Simulation summary

Q: What does r²SCAN-L give for orthorhombic Pt2Co [Cmcm, no. 63]?
A: The net spin moment is 0.84 μ_B/atom.

Q: What does DFT-PBEsol give for the (100) tetragonal Ni2NdGe2 surface [I4/mmm, no. 139] (t_film = 4.1 Å)?
A: The net spin moment is 0.69 μ_B/atom.

Task: estimate the PBEsol+SOC result for orthorhombic Fe2W3MnB4 [Amm2, no. 38].
Answer: net spin moment 0.48 μ_B/atom

Task: estimate the DFT-r2SCAN result for the (110) tetragonal Al4Ni2PtCo surface [P4mm, no. 99] (t_film = 6.1 Å).
Answer: net spin moment 0.14 μ_B/atom

Task: estimate the DFT-r2SCAN result for the (110) cubic GaPtCoMn surface [F-43m, no. 216] (t_film = 8.4 Å).
Answer: net spin moment 1.34 μ_B/atom

Q: What does DFT-r2SCAN give for the (100) monoclinic chromium diarsenide surface [C2/m, no. 12] (t_film = 11.5 Å)?
A: The net spin moment is 0.36 μ_B/atom.

Q: What does HSEsol give for the (010) monoclinic V3Se4 surface [C2/m, no. 12] (t_film = 8.3 Å) (remark: not the ground state)?
A: The net spin moment is 0.84 μ_B/atom.

Q: What does DFT-PBEsol give for a film with its surfaces parallel to the (111) planes of platinum (≈9 Å thick, Pt → Co substitution at the outermost Pt sites)?
A: The net spin moment is 1.16 μ_B/atom.

Q: What does PBEsol+SOC give for rhombohedral SmNa3Br6 [R-3, no. 148]?
A: The net spin moment is 0.50 μ_B/atom.

Task: estimate the DFT-r2SCAN result for cubic Mn2TaSi [Fm-3m, no. 225].
Answer: net spin moment 0.25 μ_B/atom

Q: What does DFT-HSE06 give for the (110) cubic CrNaCs2F6 surface [Fm-3m, no. 225] (t_film = 9.2 Å)?
A: The net spin moment is 0.30 μ_B/atom.

Q: What does DFT-PBEsol give for the (10-10) surface of CeAgPb [P63mc] (4.2 Å film)?
A: The net spin moment is 0.42 μ_B/atom.

Q: What does DFT-HSE06 give for the (001) surface of CuZn2P2O8 [P-1] (6.1 Å film)?
A: The net spin moment is 0.08 μ_B/atom.

Task: estimate the DFT-PBEsol result for monoclinic CoFe6Ge [C2/m, no. 12].
Answer: net spin moment 1.86 μ_B/atom

Task: estimate the DFT-HSE06 result for Co2PtRh12 [I4/m].
Answer: net spin moment 0.54 μ_B/atom

Q: What does DFT-HSE06 give for the (001) surface of PaCl4 [I41/amd] (9.4 Å film)?
A: The net spin moment is 0.20 μ_B/atom.

Q: What does DFT-r2SCAN give for the (11-20) trigonal NiCo2Ru3 surface [P3m1, no. 156] (t_film = 6.6 Å)?
A: The net spin moment is 1.02 μ_B/atom.

Task: estimate the DFT-r2SCAN result for the (100) tetragonal Mn3Sr2As2O2 surface [I4/mmm, no. 139] (t_film = 3.9 Å).
Answer: net spin moment 1.66 μ_B/atom

Q: What does HISS give for the (11-20) surface of SrRhF6 [R-3m] (10.8 Å film)?
A: The net spin moment is 0.12 μ_B/atom.

Q: What does PBEsol+SOC give for the (311) cubic Co3Rh surface [Pm-3m, no. 221] (t_film = 4.3 Å)?
A: The net spin moment is 1.61 μ_B/atom.

Q: What does r²SCAN+D3(BJ) give for a two-dimensional structure of monoclinic CrTa2S6 [C2/m, no. 12] (2 monolayers)?
A: The net spin moment is 0.28 μ_B/atom.

Task: estimate the DFT-PBEsol result for the (10-10) hexagonal NiCsI3 surface [P63/mmc, no. 194] (t_film = 13.7 Å) (remark: not the ground state).
Answer: net spin moment 0.40 μ_B/atom

Q: What does DFT (LDA) give for D03 NiFe3?
A: The net spin moment is 1.96 μ_B/atom.

Q: What does BLYP give for tetragonal CoIr2Ru [P4/mmm, no. 123] (remark: doubtful)?
A: The net spin moment is 0.31 μ_B/atom.

Q: What does MS-B86bl give for a film with its surfaces parallel to the (100) planes of CoIr4Ru4 (film thickness ~8 Å, plane indexed on the ordered lattice)?
A: The net spin moment is 0.19 μ_B/atom.

Task: estimate the BLYP result for cubic manganese gallate [Fd-3m, no. 227] (remark: not the ground state).
Answer: net spin moment 0.71 μ_B/atom

Q: What does rVV10 give for HoSI [Pmmn]?
A: The net spin moment is 1.33 μ_B/atom.

Task: estimate the r²SCAN+rVV10 result for tetragonal CuRh5Fe4 [P4/mmm, no. 123].
Answer: net spin moment 1.84 μ_B/atom

Task: estimate the PBEsol+SOC result for the (101) surface of Co3Si [I4/mcm] (4.0 Å film).
Answer: net spin moment 0.98 μ_B/atom

Task: estimate the DFT-r2SCAN result for a film with its surfaces parallel to the (001) planes of Co7Nb2 (with a thickness of about 12 Å) (remark: doubtful).
Answer: net spin moment 1.07 μ_B/atom

Task: estimate the DFT-PBEsol result for the (110) tetragonal CoRhRu surface [I4mm, no. 107] (t_film = 9.3 Å) (remark: doubtful).
Answer: net spin moment 0.26 μ_B/atom

Task: estimate the DFT-PBEsol result for the (100) tetragonal Fe4ZrSi2 surface [P42/mnm, no. 136] (t_film = 6.8 Å).
Answer: net spin moment 0.65 μ_B/atom